Simulation summary

Ag2Pd2Al3 (space group Imm2) / r²SCAN / formation energy per atom -0.42 eV/atom
orthorhombic Ir2In2B (space group Immm) / r²SCAN / formation energy per atom -0.28 eV/atom
trigonal GaAlAsBi (space group P3m1) / SCAN (remark: doubtful: it includes the strain energy of another functional's geometry) / formation energy per atom -0.16 eV/atom
TiRuAl2 (space group F-43m) / GGA-PBEsol / formation energy per atom -0.56 eV/atom
monoclinic Ti3Zn2CuGa6 (space group C2/m) / GGA-PBEsol / formation energy per atom -0.43 eV/atom
hexagonal V4N2PAs (space group P-6m2) / r²SCAN / formation energy per atom -0.92 eV/atom
trigonal GaInAsN (space group P3m1) / LDA / formation energy per atom -0.02 eV/atom
tetragonal AuCuInGaTe4 (space group I-4) / HSE / formation energy per atom -0.38 eV/atom
rhombohedral ordered GaP0.125As0.75Sb0.125 (space group R3m) / GGA-PBEsol / formation energy per atom -0.28 eV/atom
tetragonal CaNiZnSi2 (space group I-4m2) / PET-OMat-S (machine-learned potential) / formation energy per atom -0.46 eV/atom
monoclinic K4Pb2Bi3Sb (space group Cm) / r²SCAN / formation energy per atom -0.32 eV/atom
monoclinic Pb5SnTe6 (space group C2/m) / r²SCAN / formation energy per atom -0.47 eV/atom
tetragonal TaNb2Mo5 (space group I4/mmm) / PET-OMat-S (machine-learned potential) / formation energy per atom -0.10 eV/atom
TiMoPtCu (space group Pmmm) / HSE (remark: doubtful: it includes the strain energy of another functional's geometry) / formation energy per atom -0.29 eV/atom
Zr4Ta4Al3Ga (space group Amm2) / SOGGA11 / formation energy per atom -0.33 eV/atom
hexagonal NaTaO2 (space group P63/mmc) / GGA-PBEsol / formation energy per atom -2.30 eV/atom
trigonal Al3Co2 (space group P-3m1) / HSE / formation energy per atom -0.22 eV/atom
WCo2 (space group Fd-3m) / GGA-PBEsol / formation energy per atom -0.03 eV/atom
rhombohedral ordered Sn0.6Ge0.4 (space group R3m) / GGA-PBEsol / formation energy per atom 0.04 eV/atom
hexagonal TiN (space group P-6m2) / GGA-PBEsol / formation energy per atom -1.60 eV/atom [observed: TiN (face-centred cubic, Fm-3m): formation enthalpy -80.5 kcal/mol]
orthorhombic PdSnSb2 (space group Cmmm) / r²SCAN / formation energy per atom -0.13 eV/atom
rhombohedral SrAg2PbCl6 (space group R-3) / PET-OMat-S (machine-learned potential) / formation energy per atom -1.42 eV/atom
cubic CuS (space group F-43m) / WC / formation energy per atom -0.23 eV/atom [observed: CuS (covellite, P63/mmc): formation enthalpy -53.1 kJ/mol (298.15 K)]
tetragonal ordered TiPdNiIn0.5Al0.5 (space group P-4m2) / BEEF-vdW / formation energy per atom -0.52 eV/atom